First-principles data

splitting of surface-bound Si₂H₆ into 2 surface-bound SiH₃ fragments on molybdenum(110) with a pre-existing oxygen coverage of 8.0 atoms per nm², 1.12 nm² of surface per periodic cell by harmonic transition-state theory on r2SCAN+rVV10//rev-vdW-DF2 (remark: the same calculation in rev-vdW-DF2 missed its lab check on clean surfaces' barriers; the layer rearranges into a higher form than its reference, and a lower one may exist) => log10 γ (reaction probability per gas-phase collision with the surface, no blocking by the layer, 300 °C) 0.0